At the AM05 level, Fe₆BGe₂ (P-62m, No. 189) shows a net moment of 1.40 μB per atom.